We ran r2SCAN meta-GGA on substitutional Ta on Mo sites at the (112)[1-10] symmetric tilt grain boundary of C11b-MoSi2 (A = 0.82 nm² per solute) (remark: not checked against measurements) and found that its solute segregation energy to the energetically preferred site from a substitutional site in bulk MoSi2 (negative if bound) is -0.75 eV.